{"compound": "ZnIn2Se4", "space_group": "#111", "method": "vdW-DF3-opt1", "Debye temperature derived from elastic moduli [K]": 214.8}
{"compound": "GdScCu2O2Te2", "space_group": "#99", "method": "r²SCAN", "remark": "without LO-TO splitting", "ω_max(Γ) [cm^-1]": 489}
{"compound": "Zr2Mo2CN3", "space_group": "Cmmm", "system": "on the lattice of Zr2Nb2CN3", "method": "SCAN", "D(E) averaged from about 0.2 eV below to about 0.2 eV above EF [states/eV per atom]": 0.525}
{"compound": "Fr2K2OBr2", "space_group": "#139", "system": "in the Fr2K2OI2 lattice", "method": "r²SCAN+D3(BJ)-ATM", "static dielectric constant": 7.9}